{"compound": "amorphous gallium-zinc oxide (1:5 Ga:Zn)", "system": "O atom (bonded to 1 Ga and 3 Zn; 2.68 Å from the defect) at an O vacancy (charge 0; the missing O was bonded to 2 Ga and 1 Zn; nearest metals Ga at 1.5 Å, Ga at 1.5 Å, Zn at 2.1 Å, Zn at 3.0 Å and Zn at 3.4 Å)", "method": "LAK on r2SCAN geometries", "remark": "such values missed their lab check; a learned potential made the glass", "¹⁷O NMR quadrupolar coupling parameter C_Q [MHz]": 2.50}
{"compound": "amorphous gallium-zinc oxide (5:1 Ga:Zn)", "system": "O atom (bonded to 3 Ga; 3.25 Å from the defect) at an O vacancy with one H 3.9 Å away (charge -1; as H on metal; the missing O was bonded to 2 Ga and 2 Zn; the metals nearest to the vacant site are Ga at 1.4 Å, Ga at 1.7 Å, Ga at 2.1 Å, Ga at 3.0 Å and Ga at 3.6 Å)", "method": "LAK on r2SCAN geometries", "remark": "such values missed their lab check; a learned potential made the glass; metals trap two of the electrons; the sign means little, as η is near 1", "¹⁷O NMR quadrupolar coupling parameter C_Q [MHz]": -4.03}
{"compound": "amorphous InGaZnO4 of low density (5.24 g/cm³)", "system": "O atom (neighbours Zn at 1.96 Å (which has 4 O), In at 2.09 Å (4 O), In at 2.15 Å (5 O), Zn at 2.26 Å (4 O); 3.34 Å from the defect) at an O vacancy holding two H (charge 0; as two H on metals; the missing O was bonded to 1 In, 1 Ga and 1 Zn; nearest metals Ga at 1.7 Å, Zn at 2.0 Å, In at 2.6 Å, Zn at 3.0 Å and In at 3.6 Å)", "method": "r²SCAN", "remark": "such values missed their lab check; a learned potential made the glass; includes a lasting rearrangement of the glass", "¹⁷O NMR quadrupolar coupling parameter C_Q [MHz]": 4.27, "quadrupolar asymmetry": 0.12}
{"compound": "amorphous indium-zinc oxide (5:1 In:Zn)", "system": "O atom (bonded to 3 In and 1 Zn; 3.01 Å from the defect) at an O vacancy holding two H (charge 0; as two H on metals; the missing O was bonded to 3 In; nearest metals In at 1.8 Å, In at 2.3 Å, In at 2.4 Å, In at 3.1 Å and In at 3.3 Å)", "method": "LAK on r2SCAN geometries", "remark": "such values missed their lab check; a learned potential made the glass; the sign means little, as η is near 1", "¹⁷O NMR quadrupolar coupling parameter C_Q [MHz]": -3.12}
{"compound": "a-In–Ga–Zn–O with cation ratio In:Ga:Zn = 3:2:1", "system": "O atom (bonded to 1 In and 2 Ga; 2.98 Å from the defect) at interstitial H (charge -1; as a hydroxyl; nearest metals Ga at 2.6 Å, In at 2.7 Å, In at 2.8 Å, In at 3.0 Å and In at 3.4 Å)", "method": "LAK on r2SCAN geometries", "remark": "such values missed their lab check; a learned potential made the glass; it may ionize in a larger cell; metals trap two of the electrons, and in HSE06 such forms are almost never as stable as charge +1; the sign means little, as η is near 1", "¹⁷O NMR quadrupolar coupling parameter C_Q [MHz]": -3.71}
{"compound": "amorphous indium-gallium oxide (1:5 In:Ga)", "system": "O atom (bonded to 3 Ga; 2.04 Å from the defect) at an O vacancy with two H 4.0 and 5.8 Å away (charge +2; as one H on metal and a hydroxyl; the missing O was bonded to 3 Ga; the metals nearest to the vacant site are Ga at 2.1 Å, Ga at 2.2 Å, Ga at 2.6 Å, Ga at 2.8 Å and Ga at 3.0 Å)", "method": "HSE06 on r2SCAN geometries", "remark": "such values missed their lab check; a learned potential made the glass; includes a lasting rearrangement of the glass", "¹⁷O NMR quadrupolar coupling parameter C_Q [MHz]": 5.10}
{"compound": "a-In–Ga–Zn–O with cation ratio In:Ga:Zn = 10:1:1", "system": "O atom (bonded to 3 In and 1 Ga; to 4 In without the defect; 3.62 Å from the defect) at interstitial H (charge +1; as a hydroxyl; nearest metals In at 2.8 Å, Zn at 2.8 Å, In at 2.9 Å, Ga at 3.4 Å and In at 3.7 Å)", "method": "HSE06 on r2SCAN geometries", "remark": "such values missed their lab check; a learned potential made the glass; includes a lasting rearrangement of the glass", "¹⁷O NMR quadrupolar coupling parameter C_Q [MHz]": -3.77}
{"compound": "amorphous In-Ga oxide (In:Ga = 1:2)", "system": "O atom (bonded to 2 In and 1 Ga; 2.93 Å from the defect) at an O vacancy holding one H (charge +1; as H on metal; the missing O was bonded to 2 In and 1 Ga; nearest metals Ga at 1.9 Å, In at 2.7 Å, Ga at 3.0 Å, Ga at 3.2 Å and In at 3.2 Å)", "method": "HSE06 on r2SCAN geometries", "remark": "such values missed their lab check; a learned potential made the glass", "¹⁷O NMR quadrupolar coupling parameter C_Q [MHz]": 6.20}
{"compound": "amorphous In-Ga-Zn oxide (In:Ga:Zn = 3:1:1)", "system": "O atom (bonded to 3 In and 1 Zn; 3.09 Å from the defect) at an O vacancy with one H 3.9 Å away (charge -1; as H on metal; the missing O was bonded to 2 In and 1 Zn; the metals nearest to the vacant site are Ga at 1.1 Å, Zn at 1.8 Å, Zn at 2.0 Å, In at 3.3 Å and Zn at 3.4 Å)", "method": "r²SCAN", "remark": "such values missed their lab check; a learned potential made the glass; it may ionize in a larger cell; metals trap two of the electrons, and in HSE06 such forms are almost never as stable as charge +1", "¹⁷O NMR quadrupolar coupling parameter C_Q [MHz]": 3.21, "quadrupolar asymmetry": 0.32}
{"compound": "amorphous In-Zn oxide (In:Zn = 1:2)", "system": "O atom (bonded to 1 In and 3 Zn at 1.92 to 2.28 Å), defect-free, quenched sample 5", "method": "r2SCAN with semicore states", "remark": "such values missed their lab check; a learned potential made the glass", "¹⁷O NMR quadrupolar coupling parameter C_Q [MHz]": 4.23}
{"compound": "amorphous gallium-zinc oxide (1:1 Ga:Zn)", "system": "O atom (bonded to 1 Ga and 3 Zn; 3.24 Å from the defect) at an O vacancy with one H 2.2 Å away (charge -1; as H on metal; the missing O was bonded to 1 Ga and 3 Zn; the metals nearest to the vacant site are Zn at 1.5 Å, Zn at 1.9 Å, Zn at 2.1 Å, Ga at 2.3 Å and Ga at 3.4 Å)", "method": "HSE06 on r2SCAN geometries", "remark": "such values missed their lab check; a learned potential made the glass; the structure isn't a minimum in HSE06; metals trap two of the electrons", "¹⁷O NMR quadrupolar coupling parameter C_Q [MHz]": -3.72}
{"compound": "a-In–Ga–Zn–O with cation ratio In:Ga:Zn = 2:3:1", "system": "O atom (bonded to 2 In and 2 Ga; 2.45 Å from the defect) at an O vacancy holding one H (charge -1; as H on metal; the missing O was bonded to 2 In and 2 Ga; nearest metals Ga at 1.8 Å, In at 2.4 Å, Ga at 2.5 Å, In at 3.1 Å and In at 3.3 Å)", "method": "LAK on r2SCAN geometries", "remark": "such values missed their lab check; a learned potential made the glass; it may ionize in a larger cell; metals trap two of the electrons, and in HSE06 such forms are almost never as stable as charge +1", "¹⁷O NMR quadrupolar coupling parameter C_Q [MHz]": 3.75}
{"compound": "amorphous indium-gallium oxide (3:1 In:Ga)", "system": "O atom (bonded to 3 In; to 4 In without the defect; 2.72 Å from the defect) at interstitial H (charge -1; as a hydroxyl; nearest metals Ga at 2.4 Å, In at 2.4 Å, In at 2.5 Å, In at 2.7 Å and In at 3.5 Å)", "method": "LAK on r2SCAN geometries", "remark": "such values missed their lab check; a learned potential made the glass; metals trap two of the electrons, and in HSE06 such forms are almost never as stable as charge +1; includes a lasting rearrangement of the glass", "¹⁷O NMR quadrupolar coupling parameter C_Q [MHz]": 5.26}
{"compound": "a-In–Ga–Zn–O with cation ratio In:Ga:Zn = 1:2:1", "system": "O atom (bonded to 2 Ga and 1 Zn at 1.83 to 1.94 Å), pristine, quenched model 6", "method": "r2SCAN with semicore states", "remark": "such values missed their lab check; a learned potential made the glass", "¹⁷O NMR quadrupolar coupling parameter C_Q [MHz]": 4.07}